According to transition-state theory on PBEsol, a lone Fe adatom at a square-microfaceted A step on Ru(0001) (remark: the same calculation in r2SCAN+rVV10 missed its lab check on barriers) has a hop-over (roll-over) step-descent rate per path at 25 °C of 20 s⁻¹, a hop-over (roll-over) step-descent rate per path at 100 °C of 3500 s⁻¹, a hop-over (roll-over) step-descent rate per path at 250 °C of 1.3e+06 s⁻¹ and a hop-over (roll-over) step-descent rate per path at 400 °C of 3.4e+07 s⁻¹.